C14H10P2 in P21/c; r2SCAN+D3(BJ); calculated bandgap 2.36 eV
Bi3O in P63/mcm; PBEsol (remark: doubtful); DOS within ~0.2 eV of EF 0.302 states/eV per atom
Sc₂AsSb in R3̄m, biaxial ε∥ = +0.75%, (101̄0) plane; mBEEF; mean atomic volume 23.1 A^3/atom
Cu₂Co₂TeO₆ in C2/m; r²SCAN; density 6.294 g cm⁻³; ⟨dNN⟩ 2.001 Å; a-axis lattice constant 5.587 Å; unit-cell edge length b 8.554 Å; c-axis lattice parameter 5.536 Å; conventional unit cell angle β 110.8 degrees
Ba3Mg3In2Ga in P-62m; HSE06 (remark: without LO-TO splitting); highest Γ-point phonon frequency 200 cm-1
C16H30Si2 in P-1, at 1.5 GPa; TASK; calculated lowest direct band-gap energy E_dir 4.210 eV
HfZr3O8 in I-42m; DD-RSH-CAM; calculated lowest direct band-gap energy E_dir 6.844 eV; optical transition energy (median) 11.11 eV
GaAlSe₂ in P6̄m2; rev-vdW-DF2; electron effective mass m* 0.55 m₀
Sr₂PdAuIn₄ in Amm2; r²SCAN; DOS within ~0.2 eV of EF 0.390 states/eV per atom
TiPdGe in Pnma, biaxial ε∥ = -0.5%, (100) plane; PBEsol; DOS within ~0.4 eV of EF 0.458 states/eV per atom; energy difference ΔE with respect to the unstrained lattice 0.726 meV/atom; half-trace of the in-plane stress tensor (compression negative) -1.477 GPa
Pb₂HgSnTe₄ in P2/m; LDA (remark: doubtful: it includes the strain energy of another functional's geometry); ΔEf -0.22 eV per atom
SrCaPtCuAl₄ in P1; r2SCAN+SOC (remark: doubtful: it includes the strain energy of another functional's geometry); ΔEf -0.61 eV per atom
MnNi3Co in I4mm; PBEsol; ΔEf 0.09 eV per atom
MgCdZn4Se6 in Cm, on the lattice of MgCdZn4S6; r²SCAN; directional harmonic mean hole mass ⟨1/mh*⟩⁻¹ 0.400 m₀
Sc₂Ti₃N₄ in P3̄m1, biaxial ε∥ = -1%, (0001) plane; SCAN; calculated bandgap 0.00 eV
CuSnBi in P4̄3m; PET-OMat-S (machine-learned potential); ΔEf 0.09 eV per atom
Hf₄Ru₃Zn in P4/mmm, external pressure of 2 GPa; r²SCAN; mean atomic volume 16.9 A^3/atom
NiPtIn3 in P2/m; PBEsol; DOS within ~0.2 eV of EF 0.285 states/eV per atom
Si2HCl5 in P21/c; HSE06+D3; calculated lowest direct band-gap energy E_dir 6.192 eV
InGa₃P₂Sb₂ in Cmm2, +1.5% uniaxial strain parallel to [100]; N12; mean atomic volume 25.4 A^3/atom
manganese hexafluorotitanate (MnTiF₆) in P1̄; MACE-MPA-0 (machine-learned potential); arithmetic mean of the Voigt and Reuss shear moduli 17.98 GPa; polycrystalline Young's modulus (Hill) 45.30 GPa; Hill-averaged Poisson ratio 0.260; polycrystalline longitudinal sound velocity 4.473 km s⁻¹; vt (polycrystal) 2.547 km s⁻¹; elastic-constant Debye temperature TD 332.9 K
SrNb₂Se₆ in P3̄1m; PBEsol; 193 nm extinction coefficient 1.511
Re3Pt12Ni in P4/mmm; MS-PBEl; net magnetic moment μ 0.18 μB/atom
C₆H₃I₃ in P2₁2₁2₁; optB86b-vdW; electron effective mass m* 1.24 m₀
beta-CuCNS in R3m, -0.8% uniaxial strain along [11-20]; r²SCAN; directional harmonic mean hole mass ⟨1/mh*⟩⁻¹ 0.704 m₀; energy difference ΔE with respect to the unstrained lattice 0.173 meV/atom; longitudinal stress in uniaxial tension (+) or compression (−) -0.286 GPa
tungsten hexachloride (WCl₆) in R3̄, under +4.5% shear between [11̄00] and [112̄0]; r2SCAN+D3(BJ) (remark: doubtful); directional harmonic mean hole mass ⟨1/mh*⟩⁻¹ 2.990 m₀
SiGe in P6̄m2; WC; elastic stiffness coefficient c33 184.6 GPa; elastic stiffness coefficient c44 40.90 GPa; Hill-averaged Poisson ratio 0.225; theoretical Vickers hardness (Hv, empirical model) 8.014 GPa; polycrystalline longitudinal sound velocity 6.236 km s⁻¹; vt (polycrystal) 3.713 km s⁻¹
Cd₅ZnS₃Te₃ in Cm; HSE06; calculated bandgap 1.53 eV
Ta₂Mo₅ in C2/m, with the lattice vectors of V₂Mo₅; HSE06; DOS within ~0.2 eV of EF 0.361 states/eV per atom; arithmetic mean of the Voigt and Reuss shear moduli 155.0 GPa; polycrystalline Young's modulus (Hill) 408.7 GPa; Hill-averaged Poisson ratio 0.319; polycrystalline longitudinal sound velocity 6.540 km s⁻¹; vt (polycrystal) 3.373 km s⁻¹
Pb3SnS4 in Cmmm, on the lattice of Pb3SnSe4; MACE-MPA-0 (machine-learned potential); arithmetic mean of the Voigt and Reuss shear moduli 20.81 GPa; polycrystalline Young's modulus (Hill) 51.03 GPa; Hill-averaged Poisson ratio 0.226; polycrystalline longitudinal sound velocity 3.106 km s⁻¹; vt (polycrystal) 1.848 km s⁻¹; elastic-constant Debye temperature TD 197.0 K
dichromium carbide (Cr₂C) in Fddd; r²SCAN; d_max from C to its first coordination shell 2.177 Å
tetragonal tungsten monoboride, external pressure of 10 GPa; PBEsol; calculated bandgap 0.00 eV [experimental value: WB (I41/amd) at ambient pressure: band gap = 0 eV (a metal, no gap)]